(11-20)-oriented γ-MoC surface, 7.3 Å thick layer; PBE; density of states within about 0.2 eV of the Fermi level: 0.472 states/eV per atom
ordered NbW$_{0.5}$Mo$_{0.5}$S$_4$ (space group #25), selenium dopant on a sulfur site ($\mathrm{Se_{S}}$) (next to 1 Nb and 2 W), substitution level 1/16; r2SCAN+D3(BJ); lattice constant a: 3.266 Å; lattice constant b: 12.23 Å; lattice constant c: 5.663 Å; mean distance from the doped site to its 3 nearest neighbours: 2.562 Å; change in volume per atom: 0.963 %